formula & space group & case & functional & remark & ΔE_f [eV per atom] & lab value \\
\hline
Ag5CuTi4 & Amm2 & - & HSE06 hybrid DFT & - & 0.10 & - \\
BaCa4Sn4Sr3 & Pm & - & PET-MAD-S 1.6 (machine-learned potential) & - & -0.82 & - \\
La2PdAl6 & P-3m1 & - & HSE06 hybrid DFT & doubtful: it includes the strain energy of another functional's geometry & -0.62 & - \\
NbNi & P4/mmm & - & r2SCAN meta-GGA & - & -0.13 & NbNi (phase not stated): formation enthalpy = -45.2 kJ/mol \\
Al6Ir2NbTa3 & P3m1 & - & PET-OMat-S (machine-learned potential) & - & -0.57 & - \\
KNa2P & Pmmn & - & DFT (PBEsol) & - & -0.28 & - \\
AsBiK6 & P-6m2 & - & r2SCAN+rVV10 & doubtful: it includes the strain energy of another functional's geometry & -0.47 & - \\
I4LiY & P2/m & 2D slab, 1 layer & r2SCAN meta-GGA & doubtful: it includes the strain energy of another functional's geometry & -1.71 & - \\